## B20 GaPt, point defect Hg_Ga, 1/16 substitution
DFT (PBEsol) results
remark: doubtful
average DOS within approximately ±0.4 eV of the Fermi level: 0.282 states/eV per atom